First-principles data

r²SCAN+rVV10 predicts that a free-standing (211) film of 5 cation layers cut from antipolar orthorhombic (Pbca) Hf0.5Zr0.5O2 (indexed on a 10.0 × 5.2 × 5.1 Å cell, Hf and Zr in alternate planes, at +3% biaxial strain, bare) (remark: not checked against measurements; it may have no barrier to the lower form; only metastable) has a ⟨q_Bader⟩ of cations in cation layer 1 (numbered from the higher-E_vac side) of 2.62 e, a ⟨q_Bader⟩ of cations in cation layer 2 (numbered from the higher-E_vac side) of 2.66 e, a ⟨q_Bader⟩ of cations in cation layer 3 (numbered from the higher-E_vac side) of 2.67 e, a ⟨q_Bader⟩ of cations in cation layer 4 (numbered from the higher-E_vac side) of 2.67 e and a ⟨q_Bader⟩ of cations in cation layer 5 (numbered from the higher-E_vac side) of 2.62 e.